{"compound": "LiBeAs", "space_group": "P4/nmm", "system": "temperature: 300", "method": "Boltzmann equation in r2SCAN", "κl,avg (300 K, phonon BTE, r2SCAN) [W m-1 K-1]": 8.63, "smallest principal value of the lattice thermal conductivity tensor at 300 K calculated with the r²SCAN functional [W m-1 K-1]": 4.76, "ratio of the largest to the smallest principal lattice thermal conductivity at 300 K calculated with r2SCAN": 2.2, "mode-averaged phonon linewidth normalized by frequency at 300 K with the r2SCAN meta-GGA [%]": 3.0, "r2SCAN BTE coherent share of κ_lat at 300 K [%]": 2.08}
{"compound": "triclinic GaSe3", "space_group": "No. 2", "system": "temperature: 300", "method": "Boltzmann equation in r2SCAN+rVV10", "remark": "relaxed again to a c axis 7% shorter than its try's", "κl,avg (300 K, phonon BTE, r2SCAN) [W m-1 K-1]": 0.98, "worst-direction phonon thermal conductivity kph at 300 K (Boltzmann transport, r2SCAN) [W m-1 K-1]": 0.29, "κL anisotropy (max/min) at 300 K from the r²SCAN phonon BTE": 5.25, "mean phonon Γ/ω at 300 K (r2SCAN BTE) [%]": 2.10, "r2SCAN BTE coherent share of κ_lat at 300 K [%]": 8.76}
{"compound": "Ag3TaTe4", "space_group": "P-43m", "system": "temperature: 300", "method": "Boltzmann equation in r2SCAN+rVV10", "κl,avg (300 K, phonon BTE, r2SCAN) [W m-1 K-1]": 2.23, "worst-direction phonon thermal conductivity kph at 300 K (Boltzmann transport, r2SCAN) [W m-1 K-1]": 2.23, "κL anisotropy (max/min) at 300 K from the r²SCAN phonon BTE": 1.00, "mean phonon Γ/ω at 300 K (r2SCAN BTE) [%]": 2.13, "r2SCAN BTE coherent share of κ_lat at 300 K [%]": 2.32}
{"compound": "CsKPdC2", "space_group": "P41212", "system": "temperature: 300", "method": "Boltzmann equation in r2SCAN", "κl,avg (300 K, phonon BTE, r2SCAN) [W m-1 K-1]": 1.96, "worst-direction phonon thermal conductivity kph at 300 K (Boltzmann transport, r2SCAN) [W m-1 K-1]": 0.41, "κL anisotropy (max/min) at 300 K from the r²SCAN phonon BTE": 6.68, "mode-averaged phonon linewidth normalized by frequency at 300 K with the r2SCAN meta-GGA [%]": 5.0, "wave-like tunneling fraction of the lattice thermal conductivity at 300 K calculated with r2SCAN [%]": 29}
{"compound": "orthorhombic Bi2Al2NaRbSb6", "space_group": "No. 31", "system": "temperature: 300", "method": "Boltzmann equation in r2SCAN+rVV10", "κl,avg (300 K, phonon BTE, r2SCAN) [W m-1 K-1]": 0.78, "worst-direction phonon thermal conductivity kph at 300 K (Boltzmann transport, r2SCAN) [W m-1 K-1]": 0.41, "κL anisotropy (max/min) at 300 K from the r²SCAN phonon BTE": 3.66, "mean phonon Γ/ω at 300 K (r2SCAN BTE) [%]": 3.22, "r2SCAN BTE coherent share of κ_lat at 300 K [%]": 11.01}
{"compound": "orthorhombic PtCaO3", "space_group": "No. 63", "system": "temperature: 300", "method": "Boltzmann equation in r2SCAN", "κl,avg (300 K, phonon BTE, r2SCAN) [W m-1 K-1]": 26.49, "worst-direction phonon thermal conductivity kph at 300 K (Boltzmann transport, r2SCAN) [W m-1 K-1]": 12.13, "κL anisotropy (max/min) at 300 K from the r²SCAN phonon BTE": 3.78, "mean phonon Γ/ω at 300 K (r2SCAN BTE) [%]": 0.72, "r2SCAN BTE coherent share of κ_lat at 300 K [%]": 0.74}
{"compound": "cristobalite-type BAsO4", "space_group": "I-4", "system": "temperature: 300, grain: 20", "method": "Boltzmann equation in r2SCAN", "κl,avg (300 K, phonon BTE, r2SCAN) [W m-1 K-1]": 42.35, "worst-direction phonon thermal conductivity kph at 300 K (Boltzmann transport, r2SCAN) [W m-1 K-1]": 37.35, "κL anisotropy (max/min) at 300 K from the r²SCAN phonon BTE": 1.20, "mean phonon Γ/ω at 300 K (r2SCAN BTE) [%]": 0.69, "r2SCAN BTE coherent share of κ_lat at 300 K [%]": 0.23, "mean phonon thermal conductivity κph at 300 K and 20 nm grain size calculated with the r2SCAN functional [W m-1 K-1]": 9.9}
{"compound": "rhombohedral Be4HgTe4Se", "space_group": "No. 160", "system": "temperature: 300", "method": "Boltzmann equation in r2SCAN", "κl,avg (300 K, phonon BTE, r2SCAN) [W m-1 K-1]": 5.85, "smallest principal value of the lattice thermal conductivity tensor at 300 K calculated with the r²SCAN functional [W m-1 K-1]": 1.31, "ratio of the largest to the smallest principal lattice thermal conductivity at 300 K calculated with r2SCAN": 6.2, "mode-averaged phonon linewidth normalized by frequency at 300 K with the r2SCAN meta-GGA [%]": 2.2, "r2SCAN BTE coherent share of κ_lat at 300 K [%]": 1.70}
{"compound": "MnCN2", "space_group": "R-3m", "system": "temperature: 300", "method": "Boltzmann equation in r2SCAN", "remark": "without scattering by spins", "κl,avg (300 K, phonon BTE, r2SCAN) [W m-1 K-1]": 10.02, "smallest principal value of the lattice thermal conductivity tensor at 300 K calculated with the r²SCAN functional [W m-1 K-1]": 8.80, "κL anisotropy (max/min) at 300 K from the r²SCAN phonon BTE": 1.42}
{"compound": "sulvanite-type copper tantalum telluride", "system": "temperature: 300", "method": "Boltzmann equation in r2SCAN+rVV10", "κl,avg (300 K, phonon BTE, r2SCAN) [W m-1 K-1]": 5.06, "worst-direction phonon thermal conductivity kph at 300 K (Boltzmann transport, r2SCAN) [W m-1 K-1]": 5.06, "κL anisotropy (max/min) at 300 K from the r²SCAN phonon BTE": 1.00, "mean phonon Γ/ω at 300 K (r2SCAN BTE) [%]": 1.00, "r2SCAN BTE coherent share of κ_lat at 300 K [%]": 1.00}
{"compound": "monoclinic Ga4Cu2Te7", "space_group": "No. 5", "system": "temperature: 300", "method": "Boltzmann equation in r2SCAN+rVV10", "κl,avg (300 K, phonon BTE, r2SCAN) [W m-1 K-1]": 6.17, "worst-direction phonon thermal conductivity kph at 300 K (Boltzmann transport, r2SCAN) [W m-1 K-1]": 5.71, "κL anisotropy (max/min) at 300 K from the r²SCAN phonon BTE": 1.18, "mean phonon Γ/ω at 300 K (r2SCAN BTE) [%]": 0.91, "r2SCAN BTE coherent share of κ_lat at 300 K [%]": 1.36}
{"compound": "Mg3HgTe4", "space_group": "P-4m2", "system": "temperature: 300", "method": "Boltzmann equation in r2SCAN+rVV10", "κl,avg (300 K, phonon BTE, r2SCAN) [W m-1 K-1]": 1.69, "worst-direction phonon thermal conductivity kph at 300 K (Boltzmann transport, r2SCAN) [W m-1 K-1]": 0.91, "κL anisotropy (max/min) at 300 K from the r²SCAN phonon BTE": 2.28, "r2SCAN+vdW average phonon linewidth-to-frequency ratio at 300 K [%]": 2.9, "r2SCAN BTE coherent share of κ_lat at 300 K [%]": 3.84}
{"compound": "Pb2SnGeTe4", "space_group": "Cm", "system": "temperature: 300", "method": "Boltzmann equation in r2SCAN+rVV10", "κl,avg (300 K, phonon BTE, r2SCAN) [W m-1 K-1]": 0.78, "worst-direction phonon thermal conductivity kph at 300 K (Boltzmann transport, r2SCAN) [W m-1 K-1]": 0.60, "κL anisotropy (max/min) at 300 K from the r²SCAN phonon BTE": 1.54, "mean phonon Γ/ω at 300 K (r2SCAN BTE) [%]": 5.08, "r2SCAN BTE coherent share of κ_lat at 300 K [%]": 29.53}
{"compound": "rhombohedral Mg5Sn3C2N10", "space_group": "No. 166", "system": "temperature: 300", "method": "Boltzmann equation in r2SCAN", "κl,avg (300 K, phonon BTE, r2SCAN) [W m-1 K-1]": 11.02, "worst-direction phonon thermal conductivity kph at 300 K (Boltzmann transport, r2SCAN) [W m-1 K-1]": 5.98, "κL anisotropy (max/min) at 300 K from the r²SCAN phonon BTE": 2.26, "mean phonon Γ/ω at 300 K (r2SCAN BTE) [%]": 1.83, "r2SCAN BTE coherent share of κ_lat at 300 K [%]": 3.51}
{"compound": "hexagonal SnAl3KP4", "space_group": "No. 186", "system": "temperature: 300", "method": "Boltzmann equation in r2SCAN+rVV10", "κl,avg (300 K, phonon BTE, r2SCAN) [W m-1 K-1]": 11.31, "lattice thermal conductivity along the least conductive direction at 300 K (dispersion-corrected r2SCAN) [W m-1 K-1]": 1.90, "maximum-to-minimum directional phonon thermal conductivity ratio at 300 K from vdW-corrected r²SCAN": 8.4, "r2SCAN+vdW average phonon linewidth-to-frequency ratio at 300 K [%]": 0.5, "r2SCAN BTE coherent share of κ_lat at 300 K [%]": 0.87}
{"compound": "trigonal MnLaAsO6", "space_group": "No. 149", "system": "temperature: 300", "method": "Boltzmann equation in r2SCAN", "remark": "without scattering by spins", "κl,avg (300 K, phonon BTE, r2SCAN) [W m-1 K-1]": 9.79, "worst-direction phonon thermal conductivity kph at 300 K (Boltzmann transport, r2SCAN) [W m-1 K-1]": 7.64, "κL anisotropy (max/min) at 300 K from the r²SCAN phonon BTE": 1.42}